GeSi5 (space group No. 12), uniaxially strained by -0.5% along [001] by GGA-PBEsol → distance from Ge to its farthest first-shell neighbor 2.444 Å, ⟨ε_⊥⟩ 0.080 %